DFT results

HfTiSi2O8 (space group Cm) | r2SCAN meta-GGA | unit cell dimension a: 11.35 angstrom | b: 3.637 angstrom | length of lattice vector c: 6.989 angstrom
TaNbGe (space group Pnma) | r2SCAN meta-GGA | unit cell dimension a: 6.804 angstrom | b: 3.541 angstrom | length of lattice vector c: 8.478 angstrom
Ti2MoAlC2 (space group P63mc), Ga substituting for Al (Ga_Al), 1 out of 8 | r2SCAN meta-GGA | unit cell dimension a: 3.042 angstrom | length of lattice vector c: 18.48 angstrom | ⟨d⟩ from the doped site to its 12 NNs: 2.930 angstrom | atomic volume change ΔΩ/Ω0: -0.103 %
WPtAg (space group P4/nmm) | r2SCAN meta-GGA | unit cell dimension a: 2.794 angstrom | length of lattice vector c: 12.33 angstrom | crystal density: 16.79 g/cm^3 | average nearest-neighbor distance: 2.740 angstrom | average distance between Ag and its 12 nearest neighbours: 2.877 angstrom
Cd4Zn2SeTe5 (space group P1), Ga substituting for Cd (Ga_Cd) (site 3 of 4), 1 out of 8 | r2SCAN meta-GGA | unit cell dimension a: 4.446 angstrom | b: 7.313 angstrom | length of lattice vector c: 11.93 angstrom | ⟨d⟩ from the doped site to its 4 NNs: 2.820 angstrom | atomic volume change ΔΩ/Ω0: -0.201 %
Ga6AlP7 (space group Imm2), Si substituting for P (Si_P) (site 4 of 4), 1 out of 14 | r2SCAN meta-GGA | unit cell dimension a: 3.854 angstrom | b: 27.17 angstrom | length of lattice vector c: 5.470 angstrom | ⟨d⟩ from the doped site to its 4 NNs: 2.405 angstrom | atomic volume change ΔΩ/Ω0: 0.767 %
D022 NbPd3, Pt substituting for Pd (Pt_Pd) (site 1 of 2), 1 out of 27 | r2SCAN meta-GGA | unit cell dimension a: 3.899 angstrom | length of lattice vector c: 8.041 angstrom | ⟨d⟩ from the doped site to its 12 NNs: 2.788 angstrom | atomic volume change ΔΩ/Ω0: 0.110 %
PdAu2Zn5 (space group C2/m), Ni substituting for Pd (Ni_Pd), 1 out of 4 | r2SCAN meta-GGA | unit cell dimension a: 5.872 angstrom | b: 5.847 angstrom | length of lattice vector c: 7.433 angstrom | ⟨d⟩ from the doped site to its 14 NNs: 2.786 angstrom | atomic volume change ΔΩ/Ω0: -1.062 %
C15 TiCo2 (space group Fd-3m) | r2SCAN meta-GGA (remark: doubtful) | unit cell dimension a: 6.684 angstrom | crystal density: 7.372 g/cm^3 | average nearest-neighbor distance: 2.499 angstrom | average distance between Co and its 6 nearest neighbours: 2.363 angstrom [measured: a = 6.69 Å (MgCu2 type (C15))]
HfTiNb6 (space group Cmmm) | r2SCAN meta-GGA | unit cell dimension a: 6.623 angstrom | b: 9.437 angstrom | length of lattice vector c: 4.686 angstrom
HfZrVS6, nanosheet | DFT (PBEsol) | unit cell dimension a: 6.035 angstrom | out-of-plane distance between the outermost atoms: 2.889 angstrom
orthorhombic perovskite strontium zirconium trioxide (space group Pnma), Rb substituting for Sr (Rb_Sr), 1 out of 8 | r2SCAN meta-GGA | unit cell dimension a: 5.852 angstrom | b: 8.238 angstrom | length of lattice vector c: 5.830 angstrom | ⟨d⟩ from the doped site to its 8 NNs: 2.914 angstrom | atomic volume change ΔΩ/Ω0: 1.191 %